Calculated properties

crystal & symmetry & system & method & remark & result \\
\hline
clean Mo(110) surface & - & Cl atom (bonded to 3 Mo of the surface) of reacted HfCp2Cl2 (split into C10H9ClHf (on Mo), H (on Mo) and Cl (on Mo)), coverage 0.89 × 10¹⁴ cm⁻² & RPBE ΔSCF on r2SCAN+rVV10 geometries & not checked against measurements; other products may be lower & core-level Cl 2p3/2 binding-energy shift (relative to Cl bonded to Hf in gaseous HfCp2Cl2, after adding the adsorbate-free surface's work function) -0.31 eV \\
breaking of the Mo-O bond in a cluster model of MoO$_{3}$, MoO$_{2}$(OH)-OMoO$_{2}$OH, on reaction with HCl in the aqueous phase & - & explicit solvation by 3 extra waters, 1 molar etchant in preassociated form, bond from metal to entering group formed first & ωB97M-V/SMD//B3LYP-D4 & this method missed its lab check; includes the metal's uptake of water; the metal may hold too few waters; forms with a further bridge, which can be much lower, were left out & ΔE$_{el}$(separated reactants → reactant complex) -63.3 kJ/mol; ΔE‡_el (separated reactants → TS1, Mo-Cl bond formation) -43.5 kJ/mol; E$_{el}$(INT1, bond intact, new non-water group on the metal) − E$_{el}$(separated reactants) -91.3 kJ/mol; electronic energy ΔE of the second TS (transfer of H) measured from the separated reactants -48.8 kJ/mol; ΔE$_{el}$ of INT2 vs. separated reactants (scissile bond intact, new non-aqua ligand on the metal) -54.9 kJ/mol; electronic energy of the third saddle point (Mo-O breaking) relative to the separated-reactant limit -4.8 kJ/mol \\
F_O in an amorphous-Ta$_{2}$O$_{5}$ stack between TiN(001) electrodes carrying 5.2×10¹⁴ additional O per cm² & - & interface #1, 2.0 Å from the electrode's outermost atomic layer, first shell of 1 Ta and 1 Ti, 8.6×10¹³/cm² & DFT (PBEsol) & one site in one model & number of electrons the electrode gains from the defect, from Bader analysis 0.31; Bader effective charge of the F atom (negative = electrons gained) -0.73 e \\
gas-phase dissociative ionization e⁻ + WO2Me2 → WO2Me + CH3⁺ + 2 e⁻ & - & - & r2SCAN-D4//ωB97X-D3(BJ) & not checked against measurements & reaction threshold energy from thermochemistry at 0 K 13.56 eV \\
the reaction AlHCl2* → AlCl2* + H* on Al-terminated Al3Ti(110) & - & - & harmonic transition-state theory on r2SCAN+rVV10//rev-vdW-DF2 & the same calculation in rev-vdW-DF2 missed its lab check on barriers & log10(k$_{f}$/s⁻¹) at 200 °C 9.3; log10(k$_{f}$/s⁻¹) at 300 °C 10.1; log10(k$_{f}$/s⁻¹) at 400 °C 10.6; lg(k$_{rev}$/s⁻¹) at 300 °C, site-normalised, unit coverages 10.0; common logarithm of the reaction probability per molecule striking the surface from the gas at 300 °C 0.0 \\
an O vacancy near the interface of amorphous SiO2 on amorphous InGaZnO4 (model 2) & - & 2.3 Å into the amorphous InGaZnO4 from interface 1 & DFT (r2SCAN) & one site in one model; one charge is only metastable; the glass itself may hold the carrier; the defect moves or rebonds away from this site; includes a wider rearrangement of the stack; an unsure charge correction; a lower structure may be missing; the same calculation in HSE06 missed its lab check & thermodynamic charge-state transition energy (+2/0) measured from the valence band top of amorphous InGaZnO$_{4}$ 2.34 eV \\
amorphous indium gallium zinc oxide with an atomic ratio of In:Ga:Zn = 3:1:2 & - & O atom (bonded to 3 In and 1 Zn; 3.60 Å from the defect) at an O vacancy (charge 0; the missing O was bonded to 2 In and 1 Ga; nearest metals In at 1.7 Å, In at 1.9 Å, Ga at 2.3 Å, In at 3.3 Å and In at 3.7 Å) & DFT (r2SCAN) & such values missed their lab check; a learned potential made the glass; it may ionize in a larger cell & ¹⁷O C_Q 3.62 MHz; EFG tensor asymmetry 0.44 \\
the aqueous conversion of [Bi(C6H5N3)(OH)(H2O)6]²⁺ (distorted dodecahedral, singlet, ligand bound by 1 ring N, protonated at ring N) to [Bi(C6H4N3)(H2O)7]²⁺ (dodecahedral, singlet, ligand bound by 1 ring N) & - & balanced by liquid water; ligand, in any protonation state: benzotriazole & LC-ωPBE-D3(BJ)/SMD//B3LYP-D4 with no outer waters & not checked against measurements & standard Gibbs free energy change at 25 °C 9.9 kJ/mol \\
hydrogenated a-Si containing 10 atomic percent hydrogen (represented by H$_{12}$Si$_{108}$) & - & one H2O molecule, most favorable site in one cell, center to nearest glass atom 2.54 Å before insertion, shortest contact after insertion 1.83 Å for H–H & rev-vdW-DF2 on r2SCAN+rVV10 geometries & not checked against measurements; a learned potential made the glass; for the intact gas, which may also react with the glass & E$_{sol}$ (vs. free gas, < 0 if bound) -0.59 eV \\
β-Si3N4 & P63/m & O on N's site next to Si on N's site, charge -2, on the N site with 3 Si at 1.73 to 1.74 Å, atom: O with 2 Si at 1.63 to 1.64 Å, part of the defect & PBEsol ΔSCF on r2SCAN geometries & such values missed their lab check & O 1s BE shift referenced to the oxygen-on-nitrogen defect with charge +1 -4.23 eV \\
reaction WH$_{2}$Cl$_{3}$(g) + e⁻ → WH$_{2}$Cl$_{2}$(g) + Cl⁻(g) & - & - & r2SCAN-D4//ωB97X-D3(BJ) & not checked against measurements; a structure keeps a stray imaginary mode & reaction threshold energy from thermochemistry at 0 K 0.12 eV \\
Pt-doped Cu(100) (one substitutional dopant, site 1.8 Å below the surface) & - & - & BEEF-vdW on rescaled rev-vdW-DF2 geometries & the same calculation in rev-vdW-DF2 missed its lab check on pure metals & Pt-for-Cu substitution energy vs. solid platinum and copper -0.51 eV; solute segregation energy (zero at the corresponding site 5.4 Å deep, negative where this site is more stable) 0.08 eV \\